First-principles data

dissociative electron ionisation of an isolated CoO₂ molecule into CoO⁺, atomic oxygen and 2 outgoing electrons was studied in ωB97M-V//ωB97X-D3(BJ) (remark: not checked against measurements; a ground state's spin is unsure; spin-contaminated), where its thermochemical reaction threshold ΔE(0 K) equals 12.01 eV.
Within ωB97M-V//ωB97X-D3(BJ), the gas-phase dissociative electron attachment e⁻ + AuCl(PH3) → Au(PH3) + Cl⁻ (remark: not checked against measurements) is found to have a thermochemical reaction threshold ΔE(0 K) of 0.91 eV.
Within B2GP-PLYP-D3(BJ)//ωB97X-D3(BJ), the gas-phase EI fragmentation pathway SnH₃Br + e⁻ → SnH₃ + Br⁺ + 2e⁻ (remark: not checked against measurements) is found to have a thermochemical reaction threshold ΔE(0 K) of 15.08 eV.
Within B2GP-PLYP-D3(BJ)//ωB97X-D3(BJ), the gas-phase dissociative ionization e⁻ + AlMe3(C2H4) → AlMe3 + C2H4⁺ + 2 e⁻ (remark: not checked against measurements) is found to have a thermochemical reaction threshold ΔE(0 K) of 10.56 eV.
the gas-phase ion-pair formation e⁻ + HfF4(NMe3) → HfF4⁻ + NMe3⁺ + e⁻ was studied in PBE0-D3(BJ)//ωB97X-D3(BJ) (remark: not checked against measurements), where its thermochemical reaction threshold ΔE(0 K) equals 8.29 eV.
Within ωB97M-V//ωB97X-D3(BJ), the capture of a free electron by vapor-phase TiF₂(OH) with dissociation to TiF₂⁻ + OH (remark: not checked against measurements) is found to have a thermochemical reaction threshold ΔE(0 K) of 4.06 eV.
Within ωB97M-V//ωB97X-D3(BJ), the gas-phase dissociative electron attachment e⁻ + OsMe3 → OsMe2⁻ + CH3 (remark: not checked against measurements) is found to have a thermochemical reaction threshold ΔE(0 K) of 1.45 eV.
Within r²SCAN-D4//ωB97X-D3(BJ), the gas-phase ion-pair formation e⁻ + TMCTS → C4H15O4Si4⁺ (SMILES C[Si]1O[SiH](C)O[SiH](C)O[SiH](C)O1) + H⁻ + e⁻ (parent molecule: 2,4,6,8-tetramethylcyclotetrasiloxane) (remark: not checked against measurements) is found to have a thermochemical reaction threshold ΔE(0 K) of 9.04 eV.
Within PBE0-D3(BJ)//ωB97X-D3(BJ), dissociative electron ionisation of an isolated PbS₂ molecule into PbS⁺, atomic sulfur and 2 outgoing electrons (remark: not checked against measurements) is found to have a thermochemical reaction threshold ΔE(0 K) of 10.60 eV.
the SiH₂⁺ + PH₃ + 2e⁻ channel in electron ionization of gas-phase SiH₂(PH₃) was studied in CCSD(T)//ωB97X-D3(BJ) (remark: not checked against measurements), where its thermochemical reaction threshold ΔE(0 K) equals 10.04 eV.
Within r²SCAN-D4//ωB97X-D3(BJ), the process e⁻ + ZnF(NH₂) → ZnF + NH₂⁻ (dissociative attachment, gas phase) (remark: not checked against measurements) is found to have a thermochemical reaction threshold ΔE(0 K) of 2.82 eV.
Within r²SCAN-D4//ωB97X-D3(BJ), the gas-phase ion-pair formation e⁻ + SiF3(NH2) → SiF3⁺ + NH2⁻ + e⁻ (remark: not checked against measurements) is found to have a thermochemical reaction threshold ΔE(0 K) of 13.51 eV.
Within r²SCAN-D4//ωB97X-D3(BJ), the gas-phase dissociative ionization e⁻ + Si(OH)3(OEt) → Si(OH)2(OEt)⁺ + OH + 2 e⁻ (remark: not checked against measurements) is found to have a thermochemical reaction threshold ΔE(0 K) of 12.10 eV.
Within ωB97M-V//ωB97X-D3(BJ), dissociative electron capture by gaseous IrCl(CO)₃ to give Ir(CO)₃ + Cl⁻ (remark: not checked against measurements) is found to have a thermochemical reaction threshold ΔE(0 K) of 0.46 eV.
the gas-phase dissociative ionization e⁻ + BH2(NHtBu) → BH(NHtBu) + H⁺ + 2 e⁻ was studied in ωB97M-V//ωB97X-D3(BJ) (remark: not checked against measurements), where its thermochemical reaction threshold ΔE(0 K) equals 17.99 eV.
the I-loss channel forming SnF₂⁻ in DEA to gaseous SnF₂I was studied in B2GP-PLYP-D3(BJ)//ωB97X-D3(BJ) (remark: not checked against measurements), where its thermochemical reaction threshold ΔE(0 K) equals -0.52 eV.
Within r²SCAN-D4//ωB97X-D3(BJ), the gas-phase dissociative electron attachment e⁻ + Ru(EtCp) → Ru⁻ + EtCp (remark: not checked against measurements; an atom's spin-orbit lowering may be too small) is found to have a thermochemical reaction threshold ΔE(0 K) of 2.25 eV.
Within B2GP-PLYP-D3(BJ)//ωB97X-D3(BJ), the gas-phase dissociative electron attachment e⁻ + nBuSH → CH2CH2SH + C2H5⁻ (parent molecule: 1-butanethiol) (remark: not checked against measurements) is found to have a thermochemical reaction threshold ΔE(0 K) of 3.92 eV.
Within CCSD(T)//ωB97X-D3(BJ), dissociative electron capture by gaseous MgH(OH) to give Mg(OH) + H⁻ (remark: not checked against measurements) is found to have a thermochemical reaction threshold ΔE(0 K) of 2.25 eV.
Within CCSD(T)//ωB97X-D3(BJ), the gas-phase dissociative electron attachment e⁻ + (CF3)2CHOH → CF3CHCF3⁻ + OH (parent molecule: hexafluoroisopropanol) (remark: not checked against measurements) is found to have a thermochemical reaction threshold ΔE(0 K) of 1.52 eV.
Within B2GP-PLYP-D3(BJ)//ωB97X-D3(BJ), the gas-phase dissociative electron attachment e⁻ + RuH(CO)3 → Ru(CO)3 + H⁻ (remark: not checked against measurements) is found to have a thermochemical reaction threshold ΔE(0 K) of 1.81 eV.
electron-attachment-induced dissociation of gaseous HfF₄(py) into HfF₃(py) and a free F⁻ ion (py: pyridine) was studied in ωB97M-V//ωB97X-D3(BJ) (remark: not checked against measurements), where its thermochemical reaction threshold ΔE(0 K) equals 3.33 eV.
the gas-phase dissociative ionization e⁻ + GeMeF2 → GeF2⁺ + CH3 + 2 e⁻ was studied in r²SCAN-D4//ωB97X-D3(BJ) (remark: not checked against measurements), where its thermochemical reaction threshold ΔE(0 K) equals 12.39 eV.
Within r²SCAN-D4//ωB97X-D3(BJ), the gas-phase ion-pair formation e⁻ + MoCp2 → MoCp⁺ + Cp⁻ + e⁻ (remark: not checked against measurements) is found to have a thermochemical reaction threshold ΔE(0 K) of 9.38 eV.
the gas-phase dissociative electron attachment e⁻ + CuF(dmap) → Cu(dmap) + F⁻ (dmap: 1-dimethylamino-2-propoxo) was studied in r²SCAN-D4//ωB97X-D3(BJ) (remark: not checked against measurements), where its thermochemical reaction threshold ΔE(0 K) equals 1.60 eV.
Within r²SCAN-D4//ωB97X-D3(BJ), the gas-phase dissociative electron attachment e⁻ + GeH2(vinyl) → GeH2 + C2H3⁻ (remark: not checked against measurements) is found to have a thermochemical reaction threshold ΔE(0 K) of 2.15 eV.
the gas-phase dissociative electron attachment e⁻ + GaMe(OtBu) → GaMe + OtBu⁻ was studied in ωB97M-V//ωB97X-D3(BJ) (remark: not checked against measurements), where its thermochemical reaction threshold ΔE(0 K) equals 0.53 eV.
the gas-phase dissociative ionization e⁻ + Sn(nBu)Cl2 → SnCl2 + nBu⁺ (rearranged) + 2 e⁻ was studied in r²SCAN-D4//ωB97X-D3(BJ) (remark: not checked against measurements), where its thermochemical reaction threshold ΔE(0 K) equals 7.93 eV.
Within r²SCAN-D4//ωB97X-D3(BJ), the gas-phase reaction e + Sn(OH)₄ → OH⁺ + Sn(OH)₃ + 2e (remark: not checked against measurements) is found to have a thermochemical reaction threshold ΔE(0 K) of 16.55 eV.
Within PBE0-D3(BJ)//ωB97X-D3(BJ), the gas-phase dissociative electron attachment e⁻ + 1-C4F8 → CF3CFCFCF2⁻ + F (parent molecule: octafluoro-1-butene) (remark: not checked against measurements) is found to have a thermochemical reaction threshold ΔE(0 K) of 2.39 eV.
the gas-phase ion-pair process e⁻ + WF₅(SH) → WF₅⁺ + SH⁻ + e⁻ was studied in PBE0-D3(BJ)//ωB97X-D3(BJ) (remark: not checked against measurements), where its thermochemical reaction threshold ΔE(0 K) equals 9.18 eV.
the gas-phase dissociative electron attachment e⁻ + SiH2I → SiHI + H⁻ was studied in r²SCAN-D4//ωB97X-D3(BJ) (remark: not checked against measurements), where its thermochemical reaction threshold ΔE(0 K) equals 2.04 eV.